Calculated properties

crystal, symmetry, functional, result
Ti2Rh4Zn3, P-3m1, r2SCAN, electric field gradient Vzz at Ti 1.85 ×10²¹ V/m²; electric field gradient asymmetry η at the titanium nucleus 0.00; magnitude of CQ(Ti) 11.1 MHz; maximum titanium nuclear quadrupole resonance (NQR) frequency 2.37 MHz
LiBaScSe3, Cmcm, r2SCAN, "m*h,∥c 0.26 mₑ; hole effective mass along the a axis 0.90 mₑ; hole effective mass along the b axis 1.7 mₑ"
CaLa2GaO, P4/mmm, r2SCAN, number of electrons in occupied 4p states per Ga atom 2.5; normalized first moment of the occupied Ga 4p projected density of states about EF -1.39 eV; number of electrons in occupied 2p states per O atom 4.9; normalized first moment of the occupied O 2p projected density of states about EF -5.69 eV
CsGa3, I-4m2, HSE06, theoretical minimum direct band gap 0.72 eV; bandgap calculated with spin–orbit coupling (SOC) 0.45 eV
SrPtCu, Imma, r2SCAN, average Sr Bader charge 1.30 e; average Pt Bader charge -1.13 e; average Cu Bader charge -0.16 e
NbW4Ir5, P4/mmm, r2SCAN, intraband plasma frequency 6.95 eV; square root of the mean-square Fermi velocity 7.54 ×10⁵ m/s; product of resistivity and mean free path 8.04 ×10⁻¹⁶ Ω m²; minimum plasma energy ħω_p 5.36 eV; ħω_p (max) 7.62 eV; ρλ along the most favorable axis 6.58 ×10⁻¹⁶ Ω m²
scheelite-type sodium bismuth tungstate, I-4, r2SCAN, elastic constant C16 17.4 GPa
Ti3RhPdIn3, P-6, r2SCAN, net magnetic moment μ 0.00 μB per atom
Ta2MoTe2S4, P3m1, r²SCAN+rVV10, Fermi-level density of states g(EF) in the presence of SOC 0.57 per eV per atom
ordered FeTe0.5Se0.5, P4mm, r²SCAN+rVV10, theoretical VBM–CBM gap 0.08 eV
YSc2Cu2Ga2, R-3m, r2SCAN, perceptual lightness L* 76; CIELAB red-green coordinate a* -3; yellowness (b*) 10; C* 10
Ba2As2O5, P21/c, r²SCAN shifted to the HSE06 gap, "refractive index (589 nm, 44° from c) 1.93; index of refraction for b-polarized light (589 nm) 1.95; refractive index for 589 nm light polarised at an angle of 43° to the a-axis 2.07"
CoNi5Pt2, C2/m, r2SCAN, smallest nickel–nickel separation d_min 2.45 Å; closest Ni–Pt contact distance 2.52 Å; closest Co–Ni contact distance 2.53 Å
CaRhIrGa2, P4/nmm, r2SCAN, 3d-projected local density of states at the Fermi level per eV per calcium atom 0.16; 4d-projected local density of states at the Fermi level per eV per rhodium atom 0.33; 5d-projected local density of states at the Fermi level per eV per iridium atom 0.39; 4s-projected local density of states at the Fermi level per eV per gallium atom 0.052; 4p-projected local density of states at the Fermi level per eV per gallium atom 0.29
Rh2CrAl, P4/mmm, r2SCAN, perceptual lightness L* 78; CIELAB red-green coordinate a* -2; yellowness (b*) 4; C* 4
Fr2TlYbF6, Fm-3m, r2SCAN, density-of-states mass of conduction electrons 18 mₑ; effective conduction band density of states (300 K) 1.9e+21 cm⁻³; gap to the next-higher conduction band in the same spin channel 3.84 eV; separation between the spin-up and spin-down conduction band minima 3.87 eV; effective mass (holes) 3.3 mₑ; valence-band density-of-states effective mass 3.5 mₑ